{"formula": "trigonal In2Ga2PSb3", "sg": "No. 156", "xc": "PET-MAD-S 1.6 (machine-learned potential)", "bulk modulus B_0 [GPa]": 49}
{"formula": "WRu5Al4", "sg": "P4/mmm", "xc": "SevenNet-l3i5 (machine-learned potential)", "bulk modulus B_0 [GPa]": 172}
{"formula": "rhombohedral Lu2AsBi", "sg": "No. 166", "xc": "DFT-HSE06", "bulk modulus B_0 [GPa]": 70}
{"formula": "orthorhombic MoAu5", "sg": "No. 65", "xc": "EAM (force field)", "remark": "not the ground state", "bulk modulus B_0 [GPa]": 157}
{"formula": "PdCu2Ag", "sg": "P4/mmm", "xc": "DFT-r2SCAN", "bulk modulus B_0 [GPa]": 149}
{"formula": "rhombohedral WMo6", "sg": "No. 166", "xc": "PET-OMat-S (machine-learned potential)", "bulk modulus B_0 [GPa]": 254}
{"formula": "cubic TaIrSi", "sg": "No. 216", "xc": "DFT-PBEsol", "bulk modulus B_0 [GPa]": 228}
{"formula": "tetragonal NbW3", "sg": "No. 123", "xc": "HISS", "bulk modulus B_0 [GPa]": 306}